DFT results

When AlScTa2O8 (space group P2) is calculated with GLLB-SC, the mean electron effective mass is 1.74 electron masses.
When ordered ZnSn0.5Si0.5O3 (space group R3) (+2.4% biaxial strain in the (0001) plane) is calculated with r2SCAN, the mean electron effective mass is 0.27 electron masses.
When YbGePI (space group R3m) is calculated with r²SCAN+rVV10, the mean electron effective mass is 0.45 electron masses.
When ordered Ga0.8Al0.2As (space group Cm) (-2% uniaxial strain along [010]) is calculated with PW91, the mean electron effective mass is 0.03 electron masses.
We ran r2SCAN on ordered In0.75Al0.25P (space group P-43m) and found that its mean electron effective mass is 0.14 electron masses.
We ran PBEsol on RbBr2F (space group P4/mmm) and found that its mean electron effective mass is 0.35 electron masses.
When Pb2HfTiO6 (space group R3m) is calculated with PBEsol, the mean electron effective mass is 0.95 electron masses.
We ran PBE+D3 on KO3Br (space group R3m) (-3% biaxial strain in the (0001) plane, other dimensions held) and found that its mean electron effective mass is 0.62 electron masses.
When orthorhombic GeS (space group Pnma) is calculated with rev-vdW-DF2, the mean electron effective mass is 0.26 electron masses.
When Mg3Zn2CdS3Se3 (space group P31m) is calculated with r²SCAN+D4, the mean electron effective mass is 0.18 electron masses.
We ran PBE on NaGeNO (space group Pca21) (+4.5% shear strain between [001] and [010]) and found that its mean electron effective mass is 0.33 electron masses.
When ordered In0.25Ga0.75Se (space group P3m1) is calculated with PBE+D3(BJ), the mean electron effective mass is 0.09 electron masses.
When Cs3AuSe (space group P6_3/mmc) is calculated with rSCAN, the mean electron effective mass is 0.59 electron masses.
When Ga2AlBN4 (space group Pm) is calculated with SCAN, the mean electron effective mass is 0.35 electron masses.
We ran LDA on hexagonal BN (+1.6% uniaxial strain along [1-100]) and found that its mean electron effective mass is 0.51 electron masses.
When SrCaHf2O6 (space group Fm-3m) is calculated with LDA+U, the mean electron effective mass is 0.49 electron masses.
When m-HfO2 is calculated with PBEsol, the mean electron effective mass is 1.26 electron masses.
When Y3Sc2InN6 (space group Cm) (-0.75% biaxial strain in the (010) plane) is calculated with LDA, the mean electron effective mass is 0.32 electron masses.
When Ba2ZnN2 (space group I4/mmm) is calculated with LDA, the mean electron effective mass is 0.93 electron masses.
When In2Al3As5 (space group C2) (-1% biaxial strain in the (001) plane) is calculated with PBE+D3(BJ), the mean electron effective mass is 0.06 electron masses.
When Ta3VO10 (space group Pm) is calculated with r2SCAN (remark: doubtful), the mean electron effective mass is 2.41 electron masses.
When CaMnO2 (space group C2/m) (-2.4% biaxial strain in the (001) plane) is calculated with PBE (remark: doubtful), the mean electron effective mass is 1.08 electron masses.
We ran GLLB-SC on GaAlP2 (space group P3m1) and found that its mean electron effective mass is 0.38 electron masses.
We ran r2SCAN on LiBiTeO6 (space group Imma) (+0.5% biaxial strain in the (001) plane) and found that its mean electron effective mass is 0.37 electron masses.